Simulation summary

| crystal | space group | system | functional | remark | average DOS within approximately ±0.4 eV of the Fermi level [states/eV per atom] |
|---|---|---|---|---|---|
| Hf7TiC8 | P4/mmm | neutral Hf vacancy (site 4 of 4), 32-atom cell | HSE06 | - | 0.175 |
| PtAg5 | P-6m2 | - | HSE06 | doubtful | 0.290 |
| Sn6Sb2TeSe3 | P-1 | Sb_i^{×}, calculated in a cell of 36 atoms | r2SCAN+SOC | - | 0.311 |
| ordered Hf0.5Ti1.5C | P6_3/mmc | - | r2SCAN+SOC | - | 0.588 |